Calculated properties

| Compound | Case | Method | Remark | Result |
|---|---|---|---|---|
| non-crystalline In–Ga–Zn oxide with [In]:[Ga]:[Zn] = 1:4:1 | O atom (bonded to 1 In, 1 Ga and 1 Zn; 3.45 Å from the defect) at interstitial H (charge +1; as a hydroxyl; nearest metals Ga at 2.4 Å, Ga at 2.4 Å, Ga at 2.7 Å, In at 3.1 Å and Ga at 3.1 Å) | HSE06 on r2SCAN geometries | such values missed their lab check; a learned potential made the glass | quadrupole coupling C_Q of ¹⁷O 5.16 MHz |
| non-crystalline In–Ga–Zn oxide with [In]:[Ga]:[Zn] = 3:2:1 | O atom (bonded to 2 In and 2 Zn at 1.88 to 2.48 Å), sample 5, generated by quenching, no defect introduced | LAK on r2SCAN geometries | such values missed their lab check; a learned potential made the glass; the sign means little, as η is near 1 | quadrupole coupling C_Q of ¹⁷O -1.43 MHz |
| amorphous Ga-Zn mixed oxide with a molar Ga-to-Zn ratio of 1:5 | O atom (bonded to 4 Zn at 1.93 to 2.15 Å) (the higher in coupling of 2 such), sample 5, generated by quenching, no defect introduced | r2SCAN with semicore states | such values missed their lab check; a learned potential made the glass | quadrupole coupling C_Q of ¹⁷O -2.88 MHz |
| amorphous In-Ga mixed oxide with a molar In-to-Ga ratio of 2:1 | O atom (bonded to 3 In and 1 Ga; to 2 In and 1 Ga without the defect; 3.01 Å from the defect) at an O vacancy holding two H (charge 0; as two H on metals; the missing O was bonded to 2 In and 2 Ga; nearest metals Ga at 2.0 Å, Ga at 2.0 Å, In at 2.6 Å, In at 2.6 Å and Ga at 3.5 Å) | HSE06 on r2SCAN geometries | such values missed their lab check; a learned potential made the glass | quadrupole coupling C_Q of ¹⁷O 4.04 MHz |
| non-crystalline In–Ga–Zn oxide with [In]:[Ga]:[Zn] = 2:3:1 | O atom (bonded to 2 In, 1 Ga and 1 Zn; 2.79 Å from the defect) at interstitial H (charge +1; as a hydroxyl; nearest metals Ga at 2.3 Å, Ga at 2.6 Å, In at 2.6 Å, In at 3.0 Å and Ga at 3.0 Å) | HSE06 on r2SCAN geometries | such values missed their lab check; a learned potential made the glass | quadrupole coupling C_Q of ¹⁷O 1.64 MHz |
| amorphous Ga-Zn mixed oxide with a molar Ga-to-Zn ratio of 1:2 | O atom (bonded to 2 Ga and 1 Zn; to 2 Ga and 2 Zn without the defect; 3.07 Å from the defect) at an O vacancy (charge 0; the missing O was bonded to 4 Zn; nearest metals Zn at 1.4 Å, Zn at 1.4 Å, Zn at 1.7 Å, Zn at 3.1 Å and Zn at 3.4 Å) | HSE06 on r2SCAN geometries | such values missed their lab check; a learned potential made the glass | quadrupole coupling C_Q of ¹⁷O 3.95 MHz |
| amorphous In-Ga-Zn oxide (In:Ga:Zn = 1:1:4) | O atom (bonded to 2 In and 2 Zn; 3.54 Å from the defect) at an O vacancy (charge 0; the missing O was bonded to 1 In and 3 Zn; nearest metals Zn at 1.5 Å, Zn at 1.6 Å, Zn at 1.6 Å, In at 2.4 Å and Zn at 3.6 Å) | DFT (r2SCAN) | such values missed their lab check; a learned potential made the glass; the sign means little, as η is near 1 | quadrupole coupling C_Q of ¹⁷O 2.87 MHz; field-gradient asymmetry η 0.96 |
| amorphous Ga-Zn oxide (Ga:Zn = 1:1) | O atom (bonded to 2 Ga and 1 Zn; 2.96 Å from the defect) at an O vacancy (charge 0; the missing O was bonded to 1 Ga and 3 Zn; nearest metals Zn at 1.6 Å, Ga at 1.6 Å, Zn at 1.8 Å, Ga at 3.0 Å and Zn at 3.0 Å) | LAK on r2SCAN geometries | such values missed their lab check; a learned potential made the glass | quadrupole coupling C_Q of ¹⁷O 5.90 MHz |
| amorphous In-Zn mixed oxide with a molar In-to-Zn ratio of 2:1 | O atom (bonded to 3 In at 2.07 to 2.08 Å), sample 5, generated by quenching, no defect introduced | LAK on r2SCAN geometries | such values missed their lab check; a learned potential made the glass | quadrupole coupling C_Q of ¹⁷O 3.28 MHz |
| amorphous Ga2O3 | O atom (bonded to 3 Ga; 3.53 Å from the defect) at interstitial H (charge -1; as H on metal; nearest metals Ga at 1.6 Å, Ga at 2.8 Å, Ga at 2.9 Å, Ga at 3.0 Å and Ga at 3.2 Å) | LAK on r2SCAN geometries | such values missed their lab check; a learned potential made the glass; usually not the lowest form at this charge | quadrupole coupling C_Q of ¹⁷O 6.20 MHz |
| amorphous Ga-Zn mixed oxide with a molar Ga-to-Zn ratio of 5:1 | O atom (bonded to 3 Ga; 2.66 Å from the defect) at an O vacancy holding two H (charge 0; as two H on metals; the missing O was bonded to 2 Ga and 1 Zn; nearest metals Ga at 1.7 Å, Ga at 1.9 Å, Zn at 2.0 Å, Ga at 3.0 Å and Ga at 3.2 Å) | DFT (r2SCAN) | such values missed their lab check; a learned potential made the glass | quadrupole coupling C_Q of ¹⁷O 5.93 MHz; field-gradient asymmetry η 0.33 |
| amorphous In-Zn mixed oxide with a molar In-to-Zn ratio of 1:5 | O atom (bonded to 1 In and 3 Zn; 3.67 Å from the defect) at an O vacancy (charge +2; the missing O was bonded to 4 Zn; nearest metals Zn at 1.9 Å, Zn at 1.9 Å, Zn at 2.1 Å, Zn at 2.3 Å and Zn at 3.4 Å) | HSE06 on r2SCAN geometries | such values missed their lab check; a learned potential made the glass; includes a lasting rearrangement of the glass | quadrupole coupling C_Q of ¹⁷O -2.48 MHz |
| non-crystalline In–Ga–Zn oxide with [In]:[Ga]:[Zn] = 1:2:1 | O atom (bonded to 1 In, 1 Ga and 1 Zn; 2.81 Å from the defect) at an O vacancy (charge 0; the missing O was bonded to 2 Ga and 1 Zn; nearest metals Ga at 1.6 Å, Ga at 1.9 Å, Zn at 2.6 Å, Ga at 3.0 Å and Ga at 3.1 Å) | LAK on r2SCAN geometries | such values missed their lab check; a learned potential made the glass | quadrupole coupling C_Q of ¹⁷O 4.65 MHz |
| non-crystalline In–Ga–Zn oxide with [In]:[Ga]:[Zn] = 2:1:3 | O atom (bonded to 1 In, 1 Ga and 2 Zn; 3.19 Å from the defect) at an O vacancy holding one H (charge -1; as H on metal; the missing O was bonded to 1 In and 3 Zn; nearest metals Zn at 2.0 Å, Zn at 2.2 Å, In at 2.2 Å, Zn at 2.4 Å and Zn at 3.2 Å) | HSE06 on r2SCAN geometries | such values missed their lab check; a learned potential made the glass; it may ionize in a larger cell; metals trap two of the electrons, and in HSE06 such forms are almost never as stable as charge +1 | quadrupole coupling C_Q of ¹⁷O 4.64 MHz |
| amorphous In-Zn oxide (In:Zn = 5:1) | O atom (bonded to 3 In and 1 Zn; 2.59 Å from the defect) at interstitial H (charge +1; as a hydroxyl; nearest metals In at 2.5 Å, In at 2.6 Å, In at 2.7 Å, In at 2.8 Å and In at 3.2 Å) | LAK on r2SCAN geometries | such values missed their lab check; a learned potential made the glass | quadrupole coupling C_Q of ¹⁷O -1.96 MHz |
| amorphous In-Zn oxide (In:Zn = 1:3) | O atom (bonded to 1 In and 3 Zn; 2.99 Å from the defect) at an O vacancy holding one H (charge -1; as H on metal; the missing O was bonded to 1 In and 3 Zn; nearest metals In at 1.7 Å, Zn at 1.9 Å, Zn at 2.0 Å, Zn at 2.2 Å and Zn at 3.1 Å) | DFT (r2SCAN) | such values missed their lab check; a learned potential made the glass; it may ionize in a larger cell; metals trap two of the electrons, and in HSE06 such forms are almost never as stable as charge +1 | quadrupole coupling C_Q of ¹⁷O -2.02 MHz; field-gradient asymmetry η 0.65 |
| amorphous In-Ga-Zn oxide (In:Ga:Zn = 2:1:2) | O atom (bonded to 2 In and 1 Ga; 2.77 Å from the defect) at interstitial H (charge -1; as H on metal; nearest metals Ga at 1.6 Å, Ga at 1.9 Å, Zn at 3.1 Å, In at 3.1 Å and Ga at 3.4 Å) | DFT (r2SCAN) | such values missed their lab check; a learned potential made the glass; usually not the lowest form at this charge; includes a lasting rearrangement of the glass | quadrupole coupling C_Q of ¹⁷O 6.33 MHz; field-gradient asymmetry η 0.19 |
| amorphous Ga-Zn mixed oxide with a molar Ga-to-Zn ratio of 2:1 | O atom (bonded to 1 Ga and 2 Zn; 3.08 Å from the defect) at an O vacancy holding one H (charge +1; as H on metal; the missing O was bonded to 2 Ga and 1 Zn; nearest metals Ga at 1.9 Å, Zn at 2.0 Å, Ga at 2.5 Å, Ga at 2.5 Å and Zn at 3.5 Å) | DFT (r2SCAN) | such values missed their lab check; a learned potential made the glass; includes a lasting rearrangement of the glass | quadrupole coupling C_Q of ¹⁷O 4.01 MHz; field-gradient asymmetry η 0.58 |
| amorphous In-Zn oxide (In:Zn = 1:2) | O atom (bonded to 3 In and 1 Zn; 3.23 Å from the defect) at an O vacancy holding two H (charge +2; as one H on metal and a hydroxyl; the missing O was bonded to 2 In and 2 Zn; nearest metals Zn at 1.9 Å, In at 2.4 Å, Zn at 2.7 Å, In at 2.7 Å and Zn at 3.1 Å) | HSE06 on r2SCAN geometries | such values missed their lab check; a learned potential made the glass | quadrupole coupling C_Q of ¹⁷O -2.22 MHz |
| non-crystalline In–Ga–Zn oxide with [In]:[Ga]:[Zn] = 10:1:1 | O atom (bonded to 3 In at 2.07 to 2.31 Å), sample 7, generated by quenching, no defect introduced | LAK on r2SCAN geometries | such values missed their lab check; a learned potential made the glass | quadrupole coupling C_Q of ¹⁷O 4.16 MHz |
| amorphous In-Ga mixed oxide with a molar In-to-Ga ratio of 1:1 | O atom (bonded to 1 In and 2 Ga at 1.87 to 2.14 Å), sample 7, generated by quenching, no defect introduced | LAK on r2SCAN geometries | such values missed their lab check; a learned potential made the glass | quadrupole coupling C_Q of ¹⁷O 3.44 MHz |
| amorphous In-Zn oxide (In:Zn = 1:1) | O atom (bonded to 2 In and 2 Zn at 1.93 to 2.20 Å) (the higher in coupling of 2 such), defect-free, quenched sample 7 | LAK on r2SCAN geometries | such values missed their lab check; a learned potential made the glass | quadrupole coupling C_Q of ¹⁷O 1.28 MHz |
| non-crystalline In–Ga–Zn oxide with [In]:[Ga]:[Zn] = 5:1:3 | O atom (bonded to 3 In and 1 Zn; to 4 In and 1 Zn without the defect; 3.55 Å from the defect) at interstitial H (charge +1; as a hydroxyl; nearest metals In at 2.6 Å, In at 2.6 Å, In at 2.7 Å, In at 2.7 Å and In at 2.8 Å) | DFT (r2SCAN) | such values missed their lab check; a learned potential made the glass | quadrupole coupling C_Q of ¹⁷O 3.01 MHz; field-gradient asymmetry η 0.43 |
| amorphous InGaZnO4 of low density (5.53 g/cm³) | O atom (bonded to 3 In; to 4 In without the defect; 2.58 Å from the defect) at an O vacancy with one H 3.2 Å away (charge -1; as H on metal; the missing O was bonded to 3 In and 1 Ga; the metals nearest to the vacant site are Zn at 1.4 Å, In at 1.8 Å, In at 2.3 Å, Ga at 3.0 Å and Ga at 3.5 Å) | DFT (r2SCAN) | such values missed their lab check; a learned potential made the glass; metals trap two of the electrons, and in HSE06 such forms are almost never as stable as charge +1; includes a lasting rearrangement of the glass | quadrupole coupling C_Q of ¹⁷O 5.07 MHz; field-gradient asymmetry η 0.86 |